{"formula": "amorphous SiO2 with 4.1 OH per nm²", "case": "reaction [C5H13O2Si]* + Mo(CO)6 → [C5H13O2Si]Mo(CO)5* + CO at a full inhibitor layer of trimethoxy(propyl)silane (bound by Si(nPr)(OMe)3 + H* → SiC5H13O2* + CH4O; 2.8 per nm²), 1.45 nm² cell, gas at 10 Pa", "xc": "transition-state theory on HSE06-D3(BJ)//r2SCAN+rVV10", "remark": "not checked against measurements; one patch of a glass that a learned potential made; the slab has a lower form; with estimated vibrations", "Arrhenius activation energy of the reaction from the adsorbed state (250 °C) [eV]": 1.67, "log10 of the rate constant of the reaction from the adsorbed state in s⁻¹ (250 °C)": -4.0, "log10 of the reverse rate constant in s⁻¹ (250 °C)": 9.4, "log10 of the reaction probability per collision (250 °C)": -16.5}